Simulation summary

Crystal  System  Theory  Remark  Electric quadrupole coupling constant C_Q of the O-17 nucleus [MHz]
amorphous mixed oxide of indium, gallium and zinc in the atomic proportions 2:2:1  O atom (bonded to 1 In, 1 Ga and 2 Zn at 1.88 to 2.18 Å), pristine, quenched model 5  HSE06 on r²SCAN geometries  such values missed their lab check; a learned potential made the glass  2.68
low-density amorphous structure of InGaZnO₄ at 4.75 grams per cubic centimetre  O atom (bonded to 2 In and 1 Ga; 2.81 Å from the defect) at an O vacancy (charge +2; the missing O was bonded to 1 In and 2 Ga; nearest metals Ga at 1.9 Å, Ga at 2.0 Å, In at 2.4 Å, Ga at 3.3 Å and Ga at 3.5 Å)  LAK on r²SCAN geometries  such values missed their lab check; a learned potential made the glass  4.94